Computed values

According to r2SCAN+rVV10, one H2 molecule in amorphous SiO2 of low density (at one cell's bottleneck, centred 3.24 Å from the nearest atom of the undisturbed glass, closest contact H to O 2.95 Å) (remark: the glass is a bond-switching model; the top is approximate, as no saddle converged) has a hop distance over the barrier of 1.3 Å, a maximum displacement of any glass atom between the initial and final states of the hop of 0.0 Å, a single-hop migration barrier from the shallower site (coarser settings) of 0.00 eV and a single-hop migration barrier from the deeper site (coarser settings) of 0.01 eV.